compound	space group	case	theory	remark	result
diamond cubic Si	#227	N-O pair (N_i–O_i), charge 0, spin 1/2, about Cs symmetry, nucleus: Si with 4 Si at 2.36 to 2.43 Å, 5.63 Å from the atom with the most spin	PBEsol on HSE06 geometries	this charge is never the stable one	atomic spin population (Voronoi partitioning) 0.048 electrons
Bi-doped SiGe (F-43m, 3.7×10²⁰ cm⁻³, 1.56% of Si sites substituted)	-	chemically ordered alloy, periodic neutral impurities, r2SCAN lattice of the undoped host, spin-orbit coupling neglected	TASK on r2SCAN geometries	the same calculation in HSE06 missed its lab check	optical effective mass m*_opt from rigidly filling the undoped host's conduction band with as many electrons 0.323 mₑ; bare plasma energy for the same number of electrons in the rigid bands of the undoped host 1.25 eV